formula	symmetry	system	functional	remark	result
monoclinic PrNbO4	-	-	hybrid DFT (HSE06)	4f levels left out	theoretical least direct gap 5.43 eV; theoretical band gap with spin-orbit coupling 5.39 eV
NaNbO2	P63/mmc, no. 194	-	DFT (r2SCAN)	-	formation energy -2.5 eV per atom
La3Au2N	Cmcm, no. 63	wavelength: 633, thickness: 10	DFT (PBEsol)	-	yellowness b* 19; chroma C* 21; share of sunlight that a flat surface absorbs 47 %; transmittance of daylight through a film 10 nm thick 53 %; width of the hyperbolic range of photon energy 0.00 eV; contrast of the reflectance between polarisations at 633 nm 12 points
cubic Cs2AgSbCl6	-	-	r²SCAN+rVV10, without spin-orbit coupling, over all directions	-	mean electron effective mass 0.37 electron masses
ordered Mg0.75Cd0.125Zn0.125O	P4/mmm, no. 123	-	evGW0	-	theoretical band gap 4.1 eV
InMoO3	P-1, no. 2	temperature: 300	Boltzmann equation in r²SCAN	without scattering by spins	mean lattice thermal conductivity at 300 K by the Boltzmann equation in r2SCAN 3.37 W/(m K); lattice thermal conductivity in its worst direction at 300 K by the Boltzmann equation in r2SCAN 2.46 W/(m K); ratio of the best direction's lattice thermal conductivity to the worst's at 300 K by the Boltzmann equation in r2SCAN 1.63
SbSe2	Cmc21	-	hybrid DFT (HSE06)	-	theoretical band gap 0.8 eV
NbSeSCl2	P-1	-	r²SCAN+rVV10	-	shear modulus 17 GPa; Young's modulus 43 GPa